DFT results

Compound & System & Theory & Remark & CBM depth below vacuum [eV] \\
\hline
W$_2$MoS$_6$ & sheet, +4.8% uniaxial strain along a shortest lattice vector & DFT (PBE) & - & 4.23 \\
W3Se5Te & sheet & vdW-DF-cx & doubtful & 3.61 \\
Bi$_2$Te$_3$ & sheet & DFT (PBEsol) & - & 4.33 \\
ZrS$_2$ & sheet, -1.5% biaxial strain in its plane & DFT (PBE) & - & 5.89 \\
WS2 & sheet, +1% biaxial strain in its plane & r2SCAN meta-GGA & - & 4.21 \\
BiSbTe$_3$ & sheet, +3% biaxial strain in its plane & r2SCAN+D4 & doubtful & 4.73 \\
In$_6$TeS$_5$ & sheet, -1.5% uniaxial strain along a shortest lattice vector & DFT (PBEsol) & doubtful & 4.40 \\
ordered MoS$_{1.5}$Se$_{0.5}$ & sheet, +1.5% uniaxial strain along a shortest lattice vector, other dimensions held & HSE06@PBE & doubtful & 3.70 \\
MnBr$_2$ & sheet, +1.5% biaxial strain in its plane & r2SCAN0 & - & 2.37 \\
Bi$_2$Se$_3$ & sheet & revPBE+D3(BJ) & - & 4.25 \\
TeI & sheet, -0.75% biaxial strain in its plane & r2SCAN meta-GGA & - & 4.49 \\
SnPtSe$_4$ & sheet, -2% biaxial strain in its plane & DFT-LDA & - & 4.86 \\
Sb$_2$STe$_2$ & sheet, +0.75% biaxial strain in its plane & HSE06@PBE & doubtful & 4.67 \\
HfZrTiSe6 & sheet, +1.5% biaxial strain in its plane & DFT (PBEsol) & - & 5.28 \\
SnGeSeTe & sheet & DFT (PBE) & doubtful & 3.41 \\
GeBiSbTe4 & nanosheet & r2SCAN meta-GGA & doubtful & 4.61 \\
PtSe$_2$ & sheet & HSE06@PBE & - & 4.16 \\
MnI2 & sheet & DFT (PBE) & - & 4.28 \\
BiAsSe$_2$Te & sheet & DFT-LDA & doubtful & 5.29 \\
Mo2SSe3 & sheet, -0.75% biaxial strain in its plane & PBE0@PBE & doubtful & 3.37 \\
MoSSe & sheet & r2SCAN meta-GGA & doubtful & 4.02 \\
WMo$_2$S$_4$TeSe & sheet & DFT (PBEsol) & doubtful & 3.58 \\
SnS$_2$ & sheet, +2% biaxial strain in its plane & DFT (PBE) & - & 5.33 \\
ZrSe$_2$ & sheet & PW91 & - & 5.15 \\
SnTe$_2$ & sheet & r2SCAN meta-GGA & - & 5.37 \\
WMoS4 & sheet, +2.25% biaxial strain in its plane & DFT (PBEsol) & - & 4.38 \\
Bi2BrICl4 & sheet & HSE06@PBE & doubtful & 3.94 \\
AsSbI6 & sheet & HSE06 hybrid DFT & - & 3.77 \\
Sn3CdO4 & sheet & HSE06@PBE & doubtful & 3.46 \\
TlGaSe$_2$ & sheet & DFT-LDA & doubtful & 4.43 \\
WSeTe & sheet & r2SCAN meta-GGA & doubtful & 3.87 \\
ZrPI & sheet, +3% biaxial strain in its plane & r2SCAN meta-GGA & doubtful & 4.76 \\